[PBEsol] C15 YIr2, Zr atom occupying an Y lattice site, dopant: Zr, 25% (remark: doubtful: the average over energy may be far from the value at the Fermi level itself, and can even change the other way): density of states within about 0.4 eV of the Fermi energy = 0.734 states/eV per atom
[PBEsol] Pb4C3Ge [P-4m2] (remark: doubtful): density of states within about 0.4 eV of the Fermi energy = 0.203 states/eV per atom
[PBE] W3MoSi8 [Cmmm]: density of states within about 0.4 eV of the Fermi energy = 0.128 states/eV per atom, VRH shear modulus G = 187.3 GPa, E_VRH = 435.4 GPa
[r2SCAN] WTiSiGe [Pmm2], neutral Ge vacancy (next to 2 Ge, 4 Si, 4 Ti and 2 W), 32-atom cell: density of states within about 0.4 eV of the Fermi energy = 0.488 states/eV per atom
[PBE] B2 YRh [Pm-3m], Ir atom occupying a Rh lattice site, dopant: Ir, 12.5% (remark: doubtful: the k-mesh, or the interpolation on it, may be too coarse): density of states within about 0.4 eV of the Fermi energy = 0.473 states/eV per atom
[LDA] Co2Ni3Si10 [C2/m], Fe atom occupying a Ni lattice site (site 2 of 2), 1 out of 6: density of states within about 0.4 eV of the Fermi energy = 0.238 states/eV per atom
[r2SCAN] NbS2, neutral S vacancy in a sheet, 36-site supercell: density of states within about 0.4 eV of the Fermi energy = 0.506 states/eV per atom
[r2SCAN] Ga6PNAs3Sb [P1], Ge substituting for As (site 3 of 3), 1 in 12: density of states within about 0.4 eV of the Fermi energy = 0.087 states/eV per atom
[PBEsol] AuSn4 [C2/c], neutral Sn self-interstitial, 30-site supercell: density of states within about 0.4 eV of the Fermi energy = 0.428 states/eV per atom
[PBE] NbMo2 [Fmmm]: density of states within about 0.4 eV of the Fermi energy = 0.579 states/eV per atom
[r2SCAN] CoIr [P4/mmm]: density of states within about 0.4 eV of the Fermi energy = 1.240 states/eV per atom, spin polarisation of the electronic states near the Fermi level = -3.17 %, maximum local spin moment = 1.531 μ_B
[LDA] TiNbRu4Al2 [R-3m] (remark: doubtful): density of states within about 0.4 eV of the Fermi energy = 0.454 states/eV per atom